## Ba2HgO3 (R-3m)
r2SCAN meta-GGA results
main component Vzz of the EFG tensor at Ba: 5.78 ×10²¹ V/m²
EFG asymmetry parameter η at the Ba site: 0.00
unsigned quadrupole coupling constant (QCC) of Ba: 33.0 MHz
highest ν_NQR(Ba): 16.5 MHz

## FrZnCmS3 (#63)
r2SCAN+rVV10 shifted to the HSE06 gap results
threshold energy for direct absorption of 1 per micrometer: 3.68 eV
computed absorption edge offset above Eg: 0.09 eV
threshold energy for direct absorption of 10 per micrometer: 3.89 eV
direct-transition absorption coefficient α(589 nm): 0.00 per μm
limiting efficiency of a 0.5-micrometre-thick solar cell based on the direct absorption spectrum: 0.7 %

## Pd4Pt3Ga (C2/m)
r2SCAN meta-GGA results
shear modulus: 46.4 GPa
Young's modulus: 130 GPa
lateral contraction ratio ν: 0.40
density: 15 g/cc
incompressibility K: 213 GPa
universal anisotropic index: 2.0

## Cd3Hg2SeS4 (#119)
r2SCAN+rVV10 shifted to the HSE06 gap results
long-wavelength refractive index: 2.63
ion-clamped dielectric constant: 6.91
refractive index at 589 nm: 2.65
birefringence Δn at long wavelengths: 0.043
Δn at 589 nm: 0.118
threshold energy for direct absorption of 1 per micrometer: 1.07 eV

## SnVNb6 (#200)
r2SCAN meta-GGA results
Nb 4d orbital occupancy per atom: 4.3
centroid of the occupied Nb 4d PDOS (EF = 0): -1.82 eV
V 3d orbital occupancy per atom: 3.7
centroid of the occupied V 3d PDOS (EF = 0): -1.31 eV
Sn 5s orbital occupancy per atom: 1.2
centroid of the occupied Sn 5s PDOS (EF = 0): -8.54 eV

## KAc2NpO8 (#10)
r2SCAN shifted to the HSE06 gap results
computed absorption edge offset above Eg: 0.66 eV
threshold energy for direct absorption of 10 per micrometer: 3.33 eV
direct-transition absorption coefficient α(589 nm): 0.00 per μm
limiting efficiency of a 0.5-micrometre-thick solar cell based on the direct absorption spectrum: 4.1 %

## Y2PtAu (P21/m)
r2SCAN meta-GGA results
Y–Pt nearest-neighbor distance: 2.92 Å
Pt–Au nearest-neighbor distance: 2.95 Å
Y–Au nearest-neighbor distance: 2.95 Å

## PdRhNb2 (#123)
r2SCAN meta-GGA results
average volume per atom: 15.9 Å3/atom

## C16H20Cl2NiO10 (#2)
r2SCAN+rVV10 results
stiffness coefficient c45: 2.1 GPa
stiffness coefficient c46: 0.3 GPa
stiffness coefficient c56: -3.6 GPa

## Ga5Mn2 (#127)
r2SCAN meta-GGA results
reflectance trough wavelength: 420 nm
reflectivity at the bottom of the spectral dip: 48 %

## PuMnBaSe4 (#11)
r2SCAN+rVV10 results
average Bader volume of Ba: 26.9 Å^3
average Bader volume of Mn: 13.0 Å^3
average Bader volume of Pu: 21.4 Å^3
average Bader volume of Se: 31.8 Å^3

## Hg4Br (C2/m)
r2SCAN+rVV10 results
reflectance trough wavelength: 580 nm
reflectivity at the bottom of the spectral dip: 42 %